Calculated properties

Crystal  Space group  Case  Functional  Volume [Å³/atom]
BaSrMo2O6  P4/mmm, #123  +2% isotropic strain within the (110) plane  GGA-PBEsol  13.0
BaSr2Co3O6  C2  -  LDA  14.3